DFT results

Calculations on MgInGa4O8 in F-43m with PBEsol yield a density of electronic states g(E) within roughly 0.4 eV on either side of the Fermi level of 0.091 states/eV per atom.
Calculations on AuAg4Sb in P2/m with r2SCAN yield a density of electronic states g(E) within roughly 0.4 eV on either side of the Fermi level of 0.269 states/eV per atom and a highest zone-center phonon frequency of the computed cell of 149.4 1/cm.
With r2SCAN+D3(BJ), we obtain for Pt3TeSe5 in R3 a density of electronic states g(E) within roughly 0.4 eV on either side of the Fermi level of 0.245 states/eV per atom, a highest zone-center phonon frequency of the computed cell of 217.5 1/cm and an alloy formation enthalpy from the P-3m1 parent compounds PtSe2 and PtTe2 of 10.66 meV atom⁻¹.
With LDA, we obtain for MnNi in Pmma (lattice fixed to that of MnPt) a density of electronic states g(E) within roughly 0.4 eV on either side of the Fermi level of 0.928 states/eV per atom and a maximum site-projected spin moment of 3.540 μ_B.
Calculations on Mg2ScWO6 in R3 with SCAN+rVV10 yield a density of electronic states g(E) within roughly 0.4 eV on either side of the Fermi level of 0.548 states/eV per atom.
Calculations on Ti4MoWAl6 in C2/m (uniaxial strain ∥ [010]: +0.8%) with r2SCAN+SOC yield a density of electronic states g(E) within roughly 0.4 eV on either side of the Fermi level of 0.578 states/eV per atom, an E(ε) − E(0) of 0.372 meV atom⁻¹ and a stress along the uniaxial loading direction (positive for tension) of 1.213 GPa.
With optB88-vdW, we obtain for Pt10SnGe in P-1 a density of electronic states g(E) within roughly 0.4 eV on either side of the Fermi level of 0.863 states/eV per atom and an alloy formation enthalpy from the C2/m parent compounds Pt5Ge and Pt5Sn of 11.64 meV atom⁻¹.
Calculations on PtNiCu2 in P4/mmm with HSEsol yield a density of electronic states g(E) within roughly 0.4 eV on either side of the Fermi level of 0.482 states/eV per atom.
With PBEsol, we obtain for D019 Ni3Sn a density of electronic states g(E) within roughly 0.4 eV on either side of the Fermi level of 0.815 states/eV per atom.
Calculations on La2SbSe in C2/m with r2SCAN yield a density of electronic states g(E) within roughly 0.4 eV on either side of the Fermi level of 0.451 states/eV per atom.
Calculations on Ti3TeSe in Cmcm with r2SCAN+D3(BJ) yield a density of electronic states g(E) within roughly 0.4 eV on either side of the Fermi level of 0.653 states/eV per atom, a highest zone-center phonon frequency of the computed cell of 318.3 1/cm and an alloy formation enthalpy from the I4/mmm parent compounds Ti3Te2 and Ti3Se2 of 9.343 meV atom⁻¹.
With rVV10, we obtain for Nb4ZrS9Te in P3m1 a density of electronic states g(E) within roughly 0.4 eV on either side of the Fermi level of 0.539 states/eV per atom, an isotropic shear modulus μ (Hill approximation) of 27.37 GPa, a Young's modulus (Voigt–Reuss–Hill average) of 68.02 GPa, a C11 of 134.7 GPa, a C12 of 32.36 GPa and a C13 of 14.40 GPa.
With vdW-DF-C09, we obtain for ZrTa3Si4Te4 in I4mm a density of electronic states g(E) within roughly 0.4 eV on either side of the Fermi level of 0.385 states/eV per atom.
Calculations on Y8Si5C in I-4 (-1.2% biaxial strain parallel to (001)) with r2SCAN yield a density of electronic states g(E) within roughly 0.4 eV on either side of the Fermi level of 0.337 states/eV per atom, an E(ε) − E(0) of 3.959 meV atom⁻¹ and a mean in-plane stress σ_∥ (positive = tensile) of -2.333 GPa.
With HSE06, we obtain for Sc4Zr2ZnGaC2 in I4/mmm a density of electronic states g(E) within roughly 0.4 eV on either side of the Fermi level of 0.265 states/eV per atom, an isotropic shear modulus μ (Hill approximation) of 100.0 GPa, a Young's modulus (Voigt–Reuss–Hill average) of 234.4 GPa, a highest zone-center phonon frequency of the computed cell of 582.0 1/cm, a ν_H of 0.172 and a longitudinal sound velocity v_l (polycrystalline) of 7.226 km s⁻¹.
Calculations on La2AlPtGe2 in Pc with LAK yield a density of electronic states g(E) within roughly 0.4 eV on either side of the Fermi level of 0.525 states/eV per atom.